First-principles data

## HfZr2Ir2In3 (space group Amm2)
DFT-r2SCAN results
number of 5d electrons per hafnium atom in filled states: 3.0
occupied Hf 5d band centre relative to E_F: -2.92 eV
number of 4d electrons per zirconium atom in filled states: 3.0
occupied Zr 4d band centre relative to E_F: -2.72 eV
number of 5d electrons per iridium atom in filled states: 8.0
occupied Ir 5d band centre relative to E_F: -3.27 eV

## Ru2ZrSn (space group P4/mmm)
DFT-r2SCAN results
number of 4d electrons per ruthenium atom in filled states: 7.5
occupied Ru 4d band centre relative to E_F: -2.78 eV
number of 4d electrons per zirconium atom in filled states: 2.9
occupied Zr 4d band centre relative to E_F: -3.33 eV
number of 5s electrons per tin atom in filled states: 1.2
occupied Sn 5s band centre relative to E_F: -9.12 eV